{"compound": "CsAgPtF6", "space_group": "P312", "method": "DFT-PBEsol", "remark": "doubtful", "mean electron mass [electron masses]": 3.28}
{"compound": "copper indium aluminum selenide CuIn4AlSe8", "space_group": "P-42m, No. 111", "method": "DFT (LDA)", "remark": "doubtful: the gap is so narrow that the bands may be inverted", "mean electron mass [electron masses]": 0.07}
{"compound": "magnesium antimonate", "space_group": "P-31m, No. 162", "method": "SevenNet-0 (machine-learned potential)", "shear modulus (Hill average) [GPa]": 59.09, "Young's modulus (Hill average) [GPa]": 149.4, "elastic constant C11 [GPa]": 247.0, "elastic constant C12 [GPa]": 107.4, "elastic constant C13 [GPa]": 48.10, "elastic constant C33 [GPa]": 126.4}
{"compound": "palladium tin antimonide PdSnSb2", "space_group": "Cmmm, No. 65", "method": "optB88-vdW", "energy of formation [eV per atom]": -0.1}